- bare Pd(111), C atom (in C5MoO5; bonded to O and Mo, and to Pd of the surface; one of 3 alike) of reacted Mo(CO)6 (split into C5MoO5 (on Pd) and CO (on Pd)), coverage 0.95 per nm²: r2SCAN+rVV10 (remark: other products may be lower) C–O bond length 1.17 angstrom, C–Mo bond length 2.00 angstrom, length of the C-Pd bond to the substrate 2.23 angstrom, height z (z = 0 at the top heavy atom of the adsorbate-free surface) 2.2 angstrom
- adsorbate-free Al(111), C atom (in CO; bonded to O, and to Al of the surface) of the adsorbed product of the step Co(C5H5)(CO)* → Co(C5H5)* + CO* (earlier: CoCp(CO)2 dissociates at its bond to CO), θ = 0.91 nm⁻²: r2SCAN+rVV10 (remark: the product may have lower forms) C–O bond length 1.14 angstrom, length of the C-Al bond to the substrate 2.00 angstrom, height z (z = 0 at the top heavy atom of the adsorbate-free surface) 2.0 angstrom